Calculated properties

ε-Ag3Sn in Pmmn, orthorhombic, Cl interstitial
functional: r2SCAN
binding energy E_b of one inserted Cl atom: -1.23 eV
partial atomic volume of a single added Cl atom: 40.0 Å³
change in total magnetic moment of the cell on adding one Cl atom: 0.00 μB

intermetallic MnNi5 in Cmmm, orthorhombic, Cl interstitial
functional: r2SCAN
remark: with the framework broken
binding energy E_b of one inserted Cl atom: -3.65 eV

intermetallic MgCu5 in R32, rhombohedral, Cl interstitial
functional: r2SCAN
remark: sensitive to the k-mesh, with the framework broken
binding energy E_b of one inserted Cl atom: -1.78 eV

GeLaMgSi in I4_1/amd, tetragonal, Cl interstitial
functional: r2SCAN
binding energy E_b of one inserted Cl atom: 1.91 eV
partial atomic volume of a single added Cl atom: 15.3 Å³
change in total magnetic moment of the cell on adding one Cl atom: 0.00 μB

intermetallic ScRhAl5 in P4/mmm, tetragonal, Cl interstitial
functional: r2SCAN
binding energy E_b of one inserted Cl atom: -1.91 eV
partial atomic volume of a single added Cl atom: 20.4 Å³
change in total magnetic moment of the cell on adding one Cl atom: 0.00 μB